Within rev-vdW-DF2//r2SCAN+rVV10, the reaction Cl* + H* → HCl(g) (recombinative desorption) at two top atoms that face each other across a trough (In-Cl and N-H) on otherwise clean InN(10$\bar{1}$0) surface (lateral cell area of 1.61 nm²) (remark: r2SCAN+rVV10 missed its lab check on barriers; no saddle was found) is found to have an activation barrier of 2.84 eV.

Within HSE06-D3(BJ)//r2SCAN+rVV10, the reaction O-Co(C5H5)* + H2O2 → O-Co(OOH)* + CpH (co-reactant's ligand exchange; following O-H* + CoCp2 → O-Co(C5H5)* + CpH; the grafted Co is bonded to one O and one OH of the surface) on α-cristobalite SiO$_{2}$(101) with 4.9 single Si-OH groups per nm² (lateral cell area of 1.63 nm²) (remark: r2SCAN+rVV10 missed its lab check on barriers; a lower path may exist; a spin crossing wasn't calculated; the reference surface isn't in its lowest form; the reference surface relaxed to a lower form; the surface rearranged as it relaxed) is found to have a forward reaction barrier from the adsorbed state of 0.63 eV, an E$_{TS}$ − E(separated reactants) of 0.13 eV, a backward barrier from the adsorbed products of 0.48 eV and an overall energy barrier including desorption (largest rise from any state to a later one) of 0.98 eV.